{"compound": "HfO2", "space_group": "Pca21", "system": "Al on Hf's site next to N on O's site, charge -1, spin 1/2, on the O site with 3 Hf at a mean 2.10 Å, about C1 symmetry, nucleus: O with 4 Hf at 2.12 to 2.27 Å, 2.91 Å from the atom with the most spin", "method": "PBEsol on HSE06 geometries", "remark": "the electron may be partly the host's own", "isotropic hyperfine parameter a for ¹⁷O [MHz]": -4.61, "electron–nuclear dipolar coupling constant T for ¹⁷O (A∥ = A_iso + 2T) [MHz]": -3.62, "nuclear quadrupole coupling constant of ¹⁷O [MHz]": -1.05, "spin density integrated over the atom's Voronoi cell [electrons]": 0.023}